Computed values

Co4Mn3Ge (P4/mmm, No. 123) was studied in r2SCAN, where its magnetic moment equals 1.63 Bohr magnetons per atom.